Simulation summary

Within DFT (r2SCAN), tetragonal Mo4Al3 in No. 139 is found to have a volume of 15.3 Å³/atom.

Within r2SCAN+rVV10, monoclinic Ca3Zn2Bi4 in No. 12 is found to have a permittivity at 633 nm (ε1) of 20 and a permittivity at 633 nm (ε2) of 13.